Calculations on a single Mo adatom on In-substituted Al(111) (In in 1/4 of the top layer) with DFT-PBEsol (remark: the same calculation in r2SCAN+rVV10 missed its lab check on metal adatoms; a lower site may have been missed; the adatom is metastable, as it's lower once it enters or rearranges the surface; functionals disagree on its spin; the added element's arrangement is assumed) yield an adsorption energy relative to the free atom (negative = bound) of -4.610 eV.